Calculated properties

orthorhombic Zn6SrBa5 (Cmmm) by DFT-r2SCAN => field gradient Vzz (Sr) 0.55 ×10²¹ V/m², field gradient's asymmetry (Sr) 0.09, quadrupole coupling size (Sr) 4.05 MHz, highest NQR line (Sr) 0.675 MHz